Computed values

When ordered Hf0.5Ti2.5Ni2Zn (I4/mmm) is calculated with GAM (remark: doubtful: it includes the strain energy of another functional's geometry), the enthalpy of mixing ΔH_mix from the P4/mmm end members Ti3Ni2Zn and Hf3Ni2Zn is -0.946 meV/atom.